Computed values

Compound, Space group, System, Theory, Work function φ [eV]
Al1 In2 Sr2 (001), C2/m, t_film = 10.5 Å, HSE12, 3.0